Computed values

## one N atom on suspended 1H-MoS2 monolayer with a closest-spaced top–bottom pair of S vacancies
transition-state theory on HSE06-D3(BJ) on r²SCAN+rVV10 geometries results
remark: not checked against measurements; bonds of the sheet break open; only between two bound sites, not for getting free; leaving the opening costs more; rough, by a factor of ten or more; no tunnelling
log10 of the rate of crossing the barrier through the sheet in s⁻¹ (from where it lands, 25 °C): 8.1
log10 of the rate of crossing the barrier through the sheet in s⁻¹ (from where it lands, 400 °C): 10.9

## one F atom on suspended 1H-MoS2 monolayer with a closest-spaced top–bottom pair of S vacancies
transition-state theory on HSE06-D3(BJ) on r²SCAN+rVV10 geometries results
remark: not checked against measurements; bonds of the sheet break open; only between two bound sites, not for getting free; leaving the opening costs more; rough, by a factor of ten or more; no tunnelling
log10 of the rate of crossing the barrier through the sheet in s⁻¹ (from where it lands, 25 °C): -15.0
log10 of the rate of crossing the barrier through the sheet in s⁻¹ (from where it lands, 400 °C): 0.5